r²SCAN run on ZrSiO4 (I41/amd), B substituting for Si, 1 in 8 finished: energy of substitution = 4.2 eV
DFT-LDA run on La4SnAsS2 (P2/m), P substituting for As, 1 in 4 (remark: doubtful: it includes the strain energy of another functional's geometry) finished: energy of substitution = 0.0 eV
DFT-LDA run on Y2Rh3Sn5 (P2_1), substitutional Cd impurity at the Sn site (Cd_Sn) (site 5 of 5), substitution level 1/20 (remark: doubtful: it includes the strain energy of another functional's geometry) finished: energy of substitution = 1.1 eV
GGA-PBEsol run on Sr2InNbO6 (P2_1/c), substitutional Zr impurity at the Nb site (Zr_Nb), substitution level 1/4 finished: energy of substitution = 1.0 eV
optPBE-vdW run on TiZrCN (P4mm), substitutional B impurity at the C site (B_C) (next to 5 Ti and 1 Zr), substitution level 1/8 finished: energy of substitution = 0.8 eV
SG4 run on MgCu4In (F-43m), substitutional Al impurity at the In site (Al_In), substitution level 1/4 finished: energy of substitution = 0.0 eV
HSE run on Ag2ZnGeTe4 (I-4), substitutional Si impurity at the Ge site (Si_Ge), substitution level 1/4 finished: energy of substitution = -0.1 eV
r²SCAN run on Fe11Si5 (Pm-3m), Pt substituting for Fe (next to 3 Fe and 5 Si), 1 in 22 finished: energy of substitution = -0.7 eV